With GGA-PBEsol, we obtain for NbMoCo6 (P-6m2) (P = 2.5 GPa) a cell volume per atom of 11.2 Å3/atom.